1. La on Al's site near the interface of amorphous Al2O3 on amorphous InGa3Zn2O8, 0.4 Å into the amorphous InGa3Zn2O8 from interface 1, at a site bonded to 5 O: HSE (remark: one site in one model; shallow levels aren't counted; includes a wider rearrangement of the stack) thermodynamically stable charge state with E$_F$ at the valence band maximum of amorphous InGa$_3$Zn$_2$O$_8$ 2 e, stable charge state at the CBM of amorphous InGa$_3$Zn$_2$O$_8$ 0.00 e
2. single Cu atom adsorbed at an A-type, square-microfaceted step of Zn(0001): transition-state theory on PBEsol with r²SCAN+rVV10's prefactor (remark: the same calculation in r2SCAN+rVV10 missed its lab check on barriers; the adatom is metastable, as it's lower once it enters or rearranges the surface) k$_{edge}$ per path for hopping along the step foot (T = 25 °C) 4.4e+06 s⁻¹, k$_{edge}$ per path for hopping along the step foot (T = 100 °C) 6.8e+07 s⁻¹, k$_{edge}$ per path for hopping along the step foot (T = 250 °C) 1.5e+09 s⁻¹, k$_{edge}$ per path for hopping along the step foot (T = 400 °C) 8.7e+09 s⁻¹
3. CH$_3$NH$_2$* → CH$_3$NH* + H* on Si/Ti-terminated Ti$_5$Si$_3$(0001): rev-vdW-DF2 (remark: not checked against measurements; the program warned about an electronic state) reaction energy at infinite separation of the adsorbed species -1.76 eV
4. the gas-phase ligand exchange NbCp(CO)4 + AlH3 → NbH(CO)4 + AlH2Cp: PW6B95-D3(BJ)//ωB97X-D3(BJ) (remark: not checked against measurements) molar reaction enthalpy Δ$_r$H at T = 298 K 221.6 kJ/mol
5. a single Ta adatom on Mo(110), with half a layer of O in threefold hollows (2×1), including any reaction with the surface: GGA-PBEsol (remark: the same calculation in r2SCAN+rVV10 missed its lab check; it reacts with the surface, and a lower structure may well be missing) E$_{bind}$ vs. free atom (> 0 if bound) 7.49 eV
6. the gas-phase reaction Cr(CO)5(NCMe) → Cr(CO)5 + MeCN, NCMe: acetonitrile: ωB97M-V//PBE0-D3(BJ) (remark: this method missed its lab check) reaction Gibbs free energy at 500 K and 1 bar 40 kJ/mol, reaction Gibbs free energy at 700 K and 1 bar 7 kJ/mol
7. reaction Cu(cod)* → Cu(cyclo[CH2CH2CHCHCH2CHCHCH])* + H* on Al/Cu-terminated θ-CuAl2(101), cod: 1,5-cyclooctadiene: optB88-vdW//rev-vdW-DF2 (remark: this method puts whole depositions too far uphill) reaction energy at infinite separation of the adsorbed species 0.07 eV
8. monoclinic HfO$_2$, (Nb$_\text{Hf}$ + N$_\text{i}$) complex, charge -1, spin 1/2, about C1 symmetry, nucleus: N with 1 O at 1.43 Å, 1 Nb at 2.10 Å and 2 Hf at 2.12 to 2.18 Å, part of the defect, 2.1 Å from the atom with the most spin: r²SCAN on HSE06 geometries (remark: this charge is never the stable one) quadrupolar coupling constant C$_Q$ for nitrogen-14 7.28 MHz, Voronoi spin population of the atom 0.023 electrons
9. 4H-SiC, (C$_\text{Si}$ + Mg$_\text{Si}$) complex, Si_h–Si_k site pair, M(q = +1) = 3 μ_B, M(q = 0) = 2 μ_B: HSE (remark: the spin is unsure; such values missed their lab check) Franck–Condon energy E$_{FC}$ in final charge state +1, from the ground-state geometry of initial charge state 0 0.31 eV, Huang–Rhys factor on the q = +1 potential energy surface, starting from the q = 0 structure 5.1, effective phonon frequency ħΩ for charge state +1 in the +1/0 configuration coordinate diagram 51 meV, Franck–Condon energy E$_{FC}$ in final charge state 0, from the ground-state geometry of initial charge state +1 0.34 eV, Huang–Rhys factor on the q = 0 potential energy surface, starting from the q = +1 structure 5.0, effective phonon frequency ħΩ for charge state 0 in the +1/0 configuration coordinate diagram 58 meV
10. gaseous SiCl(OH)3, name: chlorotrihydroxysilane: G0W0@ωB97X-D3(BJ)//ωB97X-D3(BJ) binding energy of occupied level 1, counted from the highest, with levels of like energy grouped 12.0 eV, binding energy of occupied level 2, counted from the highest, with levels of like energy grouped 12.8 eV, binding energy of occupied level 3, counted from the highest, with levels of like energy grouped 13.4 eV, binding energy of occupied level 4, counted from the highest, with levels of like energy grouped 14.4 eV, binding energy of occupied level 5, counted from the highest, with levels of like energy grouped 16.0 eV, binding energy of occupied level 6, counted from the highest, with levels of like energy grouped 18.4 eV
11. initially bare Au(100), after adsorbing 17.8 H per nm², 1.34 nm² cell: r²SCAN+rVV10 (remark: a rebuilt layer, which a real surface needn't reach; from a provisional projection) arithmetic mean of the H-Au ICOHP over added H atoms bonded to 2 Au -2.07 eV, ⟨ICOBI⟩(H–Au), added H, CN_Au = 2 0.27
12. wurtzite AlN (P6$_3$mc), (Si$_\text{Al}$ + v$_\text{Al}$) complex, total spin moment of 1 μB in the -1 charge state and 0 μB in the -2 charge state, with a metastable structure in the -1 charge state: r²SCAN (remark: such energies were too low in their lab check) vertical transition energy for radiative electron capture, initial charge state -1 2.30 eV, vertical optical transition energy for electron ionization at q = -2 3.50 eV, photon energy of vertical emission on hole capture at charge -2, if radiative 1.40 eV, vertical hole photoionization energy of the defect in charge state -1 2.61 eV